Computed values

## 3C-SiC (space group F-43m, No. 216)
PET-OMat-S (machine-learned potential) results
formation energy from the elements: -0.3 eV per atom
expt.: formation enthalpy = -62.7 kJ/mol (3C, 298 K)

## FeSi-type RuSi (space group P213, No. 198)
PBEsol results
remark: without LO-TO splitting
maximum zone-center phonon frequency (no LO-TO splitting): 447 1/cm

## rocksalt PbSe (space group Fm-3m, No. 225)
PBEsol results
bulk modulus: 54 GPa
expt.: bulk modulus = 47.7 GPa (cubic, from elastic constants)

## Al3PSb2 (space group I-4m2, No. 119), +2.25% shear strain between [001] and [100]
PET-MAD-S 1.6+D3(BJ) (machine-learned potential) results
E_strain: 1.851 meV per atom
shear stress component: 1.017 GPa

## zinc-blende ZnSe (space group F-43m), +3% biaxial strain in the (110) plane
WC results
E_strain: 13.97 meV per atom
direction-averaged in-plane stress σip (positive for tension): 3.488 GPa

## LaAu2B2 (space group I4/mmm, No. 139)
optB88-vdW results
DOS near EF (about ±0.2 eV): 0.297 states/eV per atom

## K2S (space group Fm-3m, No. 225), +2% uniaxial strain along [111]
HSE06@PBE results
computed minimum direct band gap: 3.517 eV

## D022 VAl3, -2.4% uniaxial strain along [110], other dimensions held
PBEsol results
remark: without LO-TO splitting
maximum zone-center phonon frequency (no LO-TO splitting): 435 1/cm

## NaAlSi (space group F-43m, No. 216)
PBEsol results
wavenumber of the lowest-lying optical phonon at the Brillouin zone centre (negative if imaginary): 261.6 1/cm
average lattice thermal conductivity at room temperature: 8.046 W/(m·K)
directionally averaged lattice thermal conductivity at room temperature without isotope scattering: 8.057 W/(m·K)

## ordered AlP0.75As0.25 (space group P-4m2, No. 115)
PBEsol results
reciprocal of the direction-averaged inverse hole effective mass: 0.317 m_e
Hill-averaged shear modulus GH: 44.20 GPa
polycrystalline Young's modulus (Hill): 112.6 GPa
C11: 151.4 GPa
C12: 35.34 GPa

## Ti2Cd (space group I4/mmm, No. 139), -0.8% biaxial strain in the (001) plane
PBEsol results
remark: without LO-TO splitting
maximum zone-center phonon frequency (no LO-TO splitting): 277 1/cm

## NaCl-type MgSe, +1.5% uniaxial strain along [110]
PET-MAD-S 1.6 (machine-learned potential) results
E_strain: 1.525 meV per atom
uniaxial stress (tension positive): 1.611 GPa

## TaW3 (space group Pm-3m), on the lattice of TaCo3
LDA results
DOS near EF (about ±0.2 eV): 0.980 states/eV per atom
mean Fermi speed: 4.922 10⁵ m/s

## antifluorite Na2Se
LDA results
electron effective mass m*: 0.22 m_e

## Sc2BAlN4 (space group R3m, No. 160)
PBE results
remark: doubtful: the gap is so narrow that the bands may be crossed or inverted
computed minimum direct band gap: 1.058 eV

## cubic diamond (C), +1.6% uniaxial strain along [001], other dimensions held
PBEsol results
remark: without LO-TO splitting
maximum zone-center phonon frequency (no LO-TO splitting): 1293 1/cm
expt.: unstrained C (diamond, Fd-3m): highest zone-centre phonon = 1332 cm⁻¹ (single crystal, Raman)